{"formula": "4H-SiC", "sg": "P63mc", "case": "vacancy on Si's site, 4H polytype, hexagonal (h) Si site, charge +2, no free-carrier scattering, 1e20 defects/cm³", "xc": "HSE06 (partly with r2SCAN force constants) + T-matrix and Boltzmann transport", "remark": "the same calculation in r2SCAN missed its lab check on dopants that give free carriers; the defect's scattering is probably a little low; the change in the bonds probably reaches beyond the atoms calculated; from a small supercell, whose images affect the defect strongly; a lower structure may have been missed; this charge state may not be the stable one", "defect contribution to the mean phonon scattering rate at 2 THz [ns⁻¹]": 2.2, "defect contribution to the mean phonon scattering rate at 3 THz [ns⁻¹]": 12, "defect contribution to the mean phonon scattering rate at 4 THz [ns⁻¹]": 40, "defect contribution to the mean phonon scattering rate at 6 THz [ns⁻¹]": 210, "defect contribution to the mean phonon scattering rate at 8 THz [ns⁻¹]": 270, "defect contribution to the mean phonon scattering rate at 12 THz [ns⁻¹]": 170}